- α-cristobalite SiO2(101) with 4.9 single silanols per nm², band of the O-H stretch of OH bonded to Si (one mode per cell) at the reacting site after the step O-HfCl3* + H2 → O-HfHCl2* + HCl (earlier: HfCl4 binds at O-H and loses Cl as HCl), 1.6 nm² cell: r2SCAN+rVV10 (remark: such values missed their lab check in r2SCAN+rVV10; the product may have lower forms) ν̃_harm 3793 cm-1, Morse estimate of the anharmonic vibrational wave number 3605 cm-1, vibrational wavenumber in the harmonic approximation with hydrogen exchanged for deuterium 2763 cm-1
- HfO2 (space group Pca21), C on O's site next to C on O's site, charge +1, spin 1/2, on the O site with 4 Hf at a mean 2.18 Å and the O site with 4 Hf at a mean 2.18 Å, about C1 symmetry, nucleus: C with 1 C at 1.31 Å and 4 Hf at 2.23 to 2.58 Å, part of the defect and with the most spin: PBEsol on HSE06 geometries (remark: the electron may be partly the host's own) isotropic ¹³C hyperfine coupling constant 4.12 MHz, b(¹³C) (where A∥ = a + 2b) 24.5 MHz, N↑ − N↓ in the atom's Voronoi cell 0.273 electrons